compound	symmetry	theory	total magnetic moment per atom [Bohr magnetons per atom]
Ba1 Nb2 O4	P6_3/mmc, no. 194	r²SCAN	0.00